Task: estimate the r²SCAN result for BaRu2Ga2B (space group P4/mmm, #123).
Answer: resistivity–mean free path product along the worst axis 17.1 ×10⁻¹⁶ Ω m²

Q: What does r2SCAN+rVV10 give for MgIn3Bi2 (space group I4_1/amd, #141)?
A: The resistivity–mean free path product along the worst axis is 28.3 ×10⁻¹⁶ Ω m².

Task: estimate the r²SCAN result for Ti4InC2S (space group P-6m2, #187).
Answer: resistivity–mean free path product along the worst axis 53.9 ×10⁻¹⁶ Ω m²

Task: estimate the r²SCAN result for DyPdGa (space group Pnma, #62).
Answer: resistivity–mean free path product along the worst axis 24.5 ×10⁻¹⁶ Ω m²

Q: What does r²SCAN give for La2Fe2P2N (space group C2/m, #12)?
A: The resistivity–mean free path product along the worst axis is 58.2 ×10⁻¹⁶ Ω m².

Q: What does r²SCAN give for Fe2ZnGa (space group P4/mmm, #123)?
A: The resistivity–mean free path product along the worst axis is 13.1 ×10⁻¹⁶ Ω m².

Task: estimate the r²SCAN result for Ti2MoAu2 (space group Cmmm).
Answer: resistivity–mean free path product along the worst axis 21.0 ×10⁻¹⁶ Ω m²

Task: estimate the r²SCAN result for Sc2NbRu3 (space group Cmmm, #65).
Answer: resistivity–mean free path product along the worst axis 18.5 ×10⁻¹⁶ Ω m²

Task: estimate the r²SCAN result for La5Sn3P (space group P6_3/mcm, #193).
Answer: resistivity–mean free path product along the worst axis 389 ×10⁻¹⁶ Ω m²

Q: What does r²SCAN give for SrCu2Sn2 (space group C2/m, #12)?
A: The resistivity–mean free path product along the worst axis is 20.5 ×10⁻¹⁶ Ω m².

Task: estimate the r²SCAN result for Ca3ScPt4 (space group P4/mmm, #123).
Answer: resistivity–mean free path product along the worst axis 19.2 ×10⁻¹⁶ Ω m²

Task: estimate the r²SCAN result for MgPd4Ag3 (space group I4/mmm, #139).
Answer: resistivity–mean free path product along the worst axis 16.1 ×10⁻¹⁶ Ω m²

Task: estimate the r²SCAN result for Pt2B (space group P6_3/mmc, #194).
Answer: resistivity–mean free path product along the worst axis 10.2 ×10⁻¹⁶ Ω m²

Task: estimate the r²SCAN result for MgRu6Ga5 (space group Immm, #71).
Answer: resistivity–mean free path product along the worst axis 9.21 ×10⁻¹⁶ Ω m² and spin polarization of the current -3 %

Task: estimate the r2SCAN+rVV10 result for AuSn2Se (space group R-3m, #166).
Answer: resistivity–mean free path product along the worst axis 12.1 ×10⁻¹⁶ Ω m²

Q: What does r²SCAN give for ScHfCo2 (space group P4/mmm, #123)?
A: The resistivity–mean free path product along the worst axis is 13.2 ×10⁻¹⁶ Ω m² and the spin polarization of the current is 71 %.

Q: What does r²SCAN give for Mg3Pd2In2 (space group R-3m, #166)?
A: The resistivity–mean free path product along the worst axis is 35.3 ×10⁻¹⁶ Ω m².

Q: What does r²SCAN give for SrY8 (space group Fmmm, #69)?
A: The resistivity–mean free path product along the worst axis is 42.2 ×10⁻¹⁶ Ω m² and the spin polarization of the current is 8 %.

Q: What does r²SCAN give for Y2Ni3RuP4 (space group P-4m2, #115)?
A: The resistivity–mean free path product along the worst axis is 41.2 ×10⁻¹⁶ Ω m² and the spin polarization of the current is 18 %.

Q: What does r²SCAN give for CrZn3 (space group I4/mmm)?
A: The resistivity–mean free path product along the worst axis is 34.5 ×10⁻¹⁶ Ω m².

Task: estimate the r²SCAN result for Y2AgAu3Zn4 (space group P-4m2, #115).
Answer: resistivity–mean free path product along the worst axis 19.3 ×10⁻¹⁶ Ω m²

Q: What does r²SCAN give for Ca2AlSi (space group P2_1/m, #11)?
A: The resistivity–mean free path product along the worst axis is 52.4 ×10⁻¹⁶ Ω m².

Q: What does r²SCAN give for CoZnGe (space group P4_2/mmc, #131)?
A: The resistivity–mean free path product along the worst axis is 17.8 ×10⁻¹⁶ Ω m² and the spin polarization of the current is 10 %.

Task: estimate the r²SCAN result for Sc6Rh2Zn (space group Immm, #71).
Answer: resistivity–mean free path product along the worst axis 41.7 ×10⁻¹⁶ Ω m²

Q: What does r²SCAN give for CoNi2 (space group Pm, #6)?
A: The resistivity–mean free path product along the worst axis is 9.07 ×10⁻¹⁶ Ω m² and the spin polarization of the current is 64 %.

Q: What does r2SCAN+rVV10 give for Ba2Pd4AgBi3 (space group P-4m2, #115)?
A: The resistivity–mean free path product along the worst axis is 42.8 ×10⁻¹⁶ Ω m².

Task: estimate the r²SCAN result for Ba2Pt8Ge (space group Amm2, #38).
Answer: resistivity–mean free path product along the worst axis 26.5 ×10⁻¹⁶ Ω m²

Task: estimate the r²SCAN result for Mg3Ti3In2 (space group Amm2, #38).
Answer: resistivity–mean free path product along the worst axis 38.7 ×10⁻¹⁶ Ω m² and spin polarization of the current -34 %

Task: estimate the r²SCAN result for hexagonal YPdAl (space group P-62m, #189).
Answer: resistivity–mean free path product along the worst axis 22.3 ×10⁻¹⁶ Ω m²

Task: estimate the r²SCAN result for Ni3S2 (space group P-42_1m, #113).
Answer: resistivity–mean free path product along the worst axis 27.8 ×10⁻¹⁶ Ω m² and spin polarization of the current 7 %

Task: estimate the r²SCAN result for AuSc4TeSe2 (space group P2/m, #10).
Answer: resistivity–mean free path product along the worst axis 33.8 ×10⁻¹⁶ Ω m²

Task: estimate the r²SCAN result for La2Pt3InAl4 (space group P-4m2, #115).
Answer: resistivity–mean free path product along the worst axis 39.1 ×10⁻¹⁶ Ω m²